Fe2CaCsCl8 (No. 12)
functional: r²SCAN
magnon bandwidth W: 2.8 meV